Calculated properties

Q: What does r2SCAN+rVV10 give for Rb2U2HfSe6 (#12)?
A: The NN Hf–Se separation is 2.71 Å, the NN U–Se separation is 2.92 Å and the NN Rb–Se separation is 3.39 Å.

Task: estimate the r²SCAN result for La2Ni4ZnGe3 (#115).
Answer: stiffness coefficient c11 199 GPa, stiffness coefficient c12 50.7 GPa, stiffness coefficient c13 101 GPa, stiffness coefficient c33 157 GPa, stiffness coefficient c44 46.4 GPa and stiffness coefficient c66 18.3 GPa

Task: estimate the r²SCAN result for CaMg5Zn2 (#71).
Answer: number of electrons in occupied 3d states per Zn atom 10 and EF-referenced center of mass of the occupied Zn 3d partial DOS -7.38 eV

Q: What does r²SCAN give for Cu7PSe6 (Pna21)?
A: The me* (DOS) is 0.53 m₀, the conduction-band effective DOS at 300 K is 9.6e+18 cm⁻³, the ΔE to next CB is 0.39 eV, the hole effective mass mh* is 2.5 m₀, the hole DOS mass mdh is 4.7 m₀ and the valence band effective density of states Nv at 300 K is 2.5e+20 cm⁻³.

Q: What does r²SCAN give for Pt2ZnAl (#139)?
A: The σ_abs/V for a small spherical nanoparticle in water at λ = 400–700 nm is 19 μm²/μm³ and the σ_abs/V for a small spherical nanoparticle in water at λ = 700–1350 nm is 6.2 μm²/μm³.

Q: What does r2SCAN+rVV10 give for La3YSe6 (R-3)?
A: The me* (DOS) is 6.4 m₀, the conduction-band effective DOS at 300 K is 4e+20 cm⁻³, the ΔE to next CB is 0.00 eV, the hole effective mass mh* is 1.6 m₀, the hole DOS mass mdh is 2.4 m₀ and the valence band effective density of states Nv at 300 K is 9.2e+19 cm⁻³.

Task: estimate the r2SCAN+rVV10 result for C5H6N4 (#2).
Answer: NN H–N separation 1.01 Å, NN C–H separation 1.08 Å and NN C–N separation 1.29 Å

Q: What does r2SCAN+U shifted to the HSE06 gap give for Cu2InCrO4 (#164)?
A: The refractive index extrapolated to infinite wavelength is 2.22, the ε∞ is 4.91, the index of refraction n for 589 nm light is 2.31, the birefringence in the long-wavelength limit is 0.171, the 589 nm birefringence is 0.214 and the energy at which direct absorption first reaches 1 per micrometre is 3.70 eV.

Q: What does r²SCAN give for Sr4Ce3PuN8 (#166)?
A: The net spin moment is 0.25 μB/atom.

Q: What does r²SCAN give for MgTiIrGa (F-43m)?
A: The modulus of rigidity (G) is 47.7 GPa, the modulus of elasticity in tension is 129 GPa, the Poisson coefficient is 0.35, the mass density is 9.10 g/cm³, the bulk modulus is 147 GPa and the Ranganathan–Ostoja-Starzewski anisotropy index is 3.2.

Task: estimate the r²SCAN result for Sc2HfRh5Si2 (#127).
Answer: free-carrier plasma frequency 4.23 eV, rms Fermi velocity ⟨v_F²⟩^(1/2) 5.48 ×10⁵ m/s, ρλ 16.4 ×10⁻¹⁶ Ω m², ωp,min 1.57 eV, maximum plasma frequency 6.97 eV and product of resistivity and electron mean free path along the most favourable axis 6.50 ×10⁻¹⁶ Ω m²

Task: estimate the r²SCAN result for the 237Np Mössbauer spectrum of Na4Sc3NpSe8 (R-3m).
Answer: chemical isomer shift of neptunium with respect to NpAl2 19 mm/s

Q: What does r2SCAN+rVV10 give for Cs2ThI4Br2 (#12)?
A: The absolute value of the nuclear quadrupole coupling constant of thorium is 1297 MHz, the highest nuclear quadrupole resonance frequency of thorium is 389 MHz, the I-site Vzz is 10.8 ×10²¹ V/m², the EFG asymmetry parameter η at the I site is 0.58, the absolute value of the nuclear quadrupole coupling constant of iodine is 180 MHz and the highest nuclear quadrupole resonance frequency of iodine is 51.0 MHz.

Task: estimate the r²SCAN result for Mg2GaAl3 (#166).
Answer: modulus of rigidity (G) 30.0 GPa, modulus of elasticity in tension 78.4 GPa, Poisson coefficient 0.31, mass density 3.03 g/cm³, bulk modulus 68.0 GPa and Ranganathan–Ostoja-Starzewski anisotropy index 0.09

Q: What does r²SCAN give for RaTi(AsO4)2 (#12)?
A: The electron effective mass along b is 0.90 m₀ and the electron effective mass along the a axis is 1.7 m₀.

Task: estimate the r2SCAN+U+rVV10 result for Cs2MnBr4Cl2 (#139).
Answer: net spin moment 0.00 μB/atom

Task: estimate the r²SCAN result for Zr2SnN (R-3m).
Answer: zirconium 4d density of states at the Fermi energy per eV per zirconium atom 0.66, tin 5s density of states at the Fermi energy per eV per tin atom 0.037, tin 5p density of states at the Fermi energy per eV per tin atom 0.25 and nitrogen 2p density of states at the Fermi energy per eV per nitrogen atom 0.068

Task: estimate the r²SCAN result for La2Ir4Ge3Sb (#115).
Answer: absorptive part ε2 of the interband dielectric function averaged from 800 to 2500 nm 32

Task: estimate the r²SCAN result for TaFe4Sn (F-43m).
Answer: volume dependence of the magnetic moment, ∂ln m/∂ln V 0.92 and bulk modulus 169 GPa

Task: estimate the r²SCAN result for VMo7 (#166).
Answer: maximum ρλ over the transport axes 8.42 ×10⁻¹⁶ Ω m²

Task: estimate the r²SCAN result for Mg5Ge2Bi2 (Cmce).
Answer: Fermi-level density of states 0.24 per eV per atom

Q: What does r²SCAN give for Ca2PdNbO6 (#11)?
A: The Pugh's ratio B/G is 2.18, the vl is 7.02 km/s, the transverse speed of sound is 3.74 km/s, the average sound velocity is 4.18 km/s, the Debye characteristic temperature is 542 K and the minimum lattice thermal conductivity is 1.5 W m⁻¹ K⁻¹.

Task: estimate the r2SCAN+U shifted to the HSE06 gap result for Sr6NiRu2O12 (#12).
Answer: refractive index extrapolated to infinite wavelength 2.32, ε∞ 5.36, index of refraction n for 589 nm light 2.60, birefringence in the long-wavelength limit 0.152, 589 nm birefringence 0.316 and energy at which direct absorption first reaches 1 per micrometre 2.28 eV

Q: What does r2SCAN+rVV10 give for Bi2Hg3S2Cl8 (#12)?
A: The absolute value of the nuclear quadrupole coupling constant of sulfur is 14.4 MHz and the highest nuclear quadrupole resonance frequency of sulfur is 7.24 MHz.